Calculations on Ge/Si0.40625Ge0.5Sn0.09375 on Ge(110) with HSE06 + SOC yield a conduction band offset (Si0.40625Ge0.5Sn0.09375 relative to Ge) of -0.0924 eV, a valence band offset (Ge relative to Si0.40625Ge0.5Sn0.09375) of 0.160 eV and a calculated bandgap of Ge of 0.716 eV.
With r2SCAN+rVV10 with HSE06 band edges, we obtain for monoclinic ZrS3(001) covered by cubic NaCl(100) a valence band offset (NaCl relative to ZrS3) of -0.959 eV and a conduction band offset (NaCl relative to ZrS3) of 3.76 eV.
Calculations on a MoSTe/Mo0.75W0.25Se2 van der Waals heterostructure with r2SCAN+rVV10 with HSE06 band edges yield a conduction band offset (MoSTe relative to Mo0.75W0.25Se2) of 0.402 eV.
Calculations on cubic Au(100)/orthorhombic SrIn2O4(100) with r2SCAN+rVV10 with HSE06 band edges (remark: this method failed a lab check: a barrier's change between two metals on one substrate) yield a Schottky barrier to the conduction band of 1.24 eV and a Schottky barrier to the valence band of 2.25 eV.
Calculations on the (111) surface of Fe2MnSi (Fm-3m) with r²SCAN yield a γ_surf of 2.40 J m-2.
With r2SCAN+rVV10, we obtain for Pm-3m ThTe(100) on I4/mmm Ca4Bi2O(001) (remark: this method failed a lab check: work of separation) a work of separation W_sep of 1.09 J m-2.
Calculations on the YAs/SiGe(100) interface with r²SCAN yield an interface energy E_int of 1.02 J m-2.
Calculations on the Pt(001)/X1 oxyorthosilicate-structured La2SiO5(100) interface with r2SCAN+rVV10 yield an interface spacing of 2.20 Å.